Task: estimate the r2SCAN result for monoclinic Au5Bi2 (No. 12).
Answer: closest Au–Au contact distance 2.77 Å and closest Au–Bi contact distance 2.93 Å

Task: estimate the r2SCAN result for K2Zn6O7 (P42/mnm).
Answer: closest Zn–O contact distance 1.86 Å and closest K–O contact distance 2.74 Å

Q: What does r2SCAN+rVV10 give for orthorhombic Ra4Te3Se (No. 65)?
A: The closest Ra–Se contact distance is 3.48 Å and the closest Ra–Te contact distance is 3.56 Å.

Task: estimate the r2SCAN result for tetragonal Zr3Rh2Ag (No. 123).
Answer: closest Zr–Rh contact distance 2.83 Å and closest Zr–Ag contact distance 2.99 Å

Q: What does r2SCAN give for GdZnSbO (P4/nmm)?
A: The closest Gd–O contact distance is 2.31 Å and the closest Zn–Sb contact distance is 2.70 Å.

Task: estimate the r2SCAN result for trigonal Y2ThRu3 (No. 164).
Answer: closest Th–Ru contact distance 2.96 Å and closest Y–Ru contact distance 2.96 Å

Task: estimate the r2SCAN result for monoclinic La8PdZn2 (No. 12).
Answer: closest La–Zn contact distance 3.04 Å and closest La–Pd contact distance 3.07 Å

Task: estimate the r2SCAN result for tetragonal La5Cu2Ge (No. 140).
Answer: closest Cu–Cu contact distance 2.83 Å, closest La–Cu contact distance 3.04 Å and closest La–Ge contact distance 3.26 Å